r²SCAN+rVV10 predicts that cubic TiN(100)/CrB-type TaB(010), fit 2 has an ideal work of separation (W_sep) of 2.91 J/m2, a minimum atom–atom distance between film and substrate of 2.22 angstrom and a work function difference (film minus the substrate) of -1.56 eV.

r²SCAN+rVV10 with HSE06 band edges gives P63/mmc Ru(10-10) on P63mc AlN(10-10), fit 2 (remark: this method failed a lab check: a barrier's change between two metals on one substrate) a Schottky barrier Φn of 3.10 eV and a Schottky barrier Φp of 2.54 eV.

r²SCAN+rVV10 predicts that the B-type pentoxide-type Ta2O5(111)/W(110) interface (remark: this method failed a lab check: a work of adhesion's change between two substrates) has a separation work of 1.81 J/m2, a W_adh (upper limit 2 × metal surface energy) of 1.81 J/m2 and an angle of contact of 122 degrees.

r²SCAN+rVV10 gives orthorhombic Ru4Si3(001)/rhombohedral InSe(0001) (remark: this method failed a lab check: work of separation) an ideal work of separation (W_sep) of 0.692 J/m2.

r²SCAN+rVV10 gives AuCu3-type TmIn3(110)/cubic ZnS(110) a minimum atom–atom distance between film and substrate of 2.58 angstrom and an interface dipole potential step ΔV of -0.879 eV.

r²SCAN+rVV10 gives cubic ScSe(100)/hexagonal Zr(10-10), fit 2 an ideal work of separation (W_sep) of 1.80 J/m2, a minimum atom–atom distance between film and substrate of 2.71 angstrom and a work function difference (film minus the substrate) of -0.509 eV.

r²SCAN+rVV10 gives tetragonal NbAs(001)/cubic GaP(100) a minimum atom–atom distance between film and substrate of 2.36 angstrom and an interface dipole potential step ΔV of -1.96 eV.

r²SCAN+rVV10 gives TiO2(101) [P4_2/mnm]/monoclinic ZnSiO3(100) an ideal work of separation (W_sep) of 1.38 J/m2, a minimum atom–atom distance between film and substrate of 1.92 angstrom and an interface dipole potential step ΔV of 1.48 eV.

r²SCAN+rVV10 with HSE06 band edges gives the hexagonal NbN(10-12)/cubic CaSe(100) interface (remark: this method failed a lab check: a barrier's change between two metals on one substrate) a Schottky barrier Φn of 0.945 eV and a Schottky barrier Φp of 1.90 eV.

HSE06 with r²SCAN's spin-orbit shift predicts that a vertical SnSe2/InSe heterostructure of monolayers has a calculated energy gap of the bottom layer of 2.39 eV and a calculated energy gap of the top layer of 1.45 eV.

r²SCAN+rVV10 gives tetragonal ZnF2(100)/monoclinic Te2O5(001), fit 3 an ideal work of separation (W_sep) of 1.04 J/m2, a minimum atom–atom distance between film and substrate of 1.93 angstrom and an interface dipole potential step ΔV of 0.438 eV.

HSE06 + spin-orbit coupling gives the HgZnTe (Hg fraction 0.5625)–MgSeTe (Te fraction 0.75) heterointerface (substrate: GaSb(001)) a conduction-band offset (second layer minus the first layer) of 1.15 eV, a valence-band offset (first layer minus the second layer) of 1.07 eV, a calculated energy gap of the first layer of 0.539 eV and a calculated energy gap of the second layer of 2.76 eV.